Computed values

| Crystal | Symmetry | System | experiment | Functional | Theoretical smallest direct gap [eV] |
|---|---|---|---|---|---|
| ordered Ga0.25In0.75N | Pmn21 | - | - | HSE03 | 0.978 |
| SnCd2SSe2 | P3m1 | - | - | DFT-HSE06 | 1.194 |
| CsMg4PAs2 | P4/mmm | at 3 GPa | - | DFT-HSE06 | 1.706 |
| BeO | P63/m | at 6 GPa | BeO (P63mc) at ambient pressure: band gap = 10.59 eV (ground-state structure, not zinc-blende; at Γ) | DFT-HSE06 | 8.526 |
| SnBr2I2 | C2/c | at 4.5 GPa | - | DFT (LDA) | 1.388 |
| HgGa4P4Se | R3m | - | - | SCAN | 1.015 |
| CsNaGe2H6 | Pm | - | - | DFT-HSE06 | 3.080 |
| half-Heusler TiPtSn | - | - | - | DFT-HSE06 | 2.190 |
| cubic perovskite MgSnO3 | - | - | - | PBEsol+D3 | 1.918 |
| BaSr2CaSe4 | Cmmm | -1.5% (010) biaxial strain | - | TPSSh | 2.663 |
| Hf2GeS4Se2 | Cm | with the lattice vectors of Hf2ZrS4Se2 | - | DD-r2SCANH+SOC | 1.338 |
| BaSeSO6 | R3 | -0.8% (0001) biaxial strain | - | r2SCAN+rVV10 | 4.463 |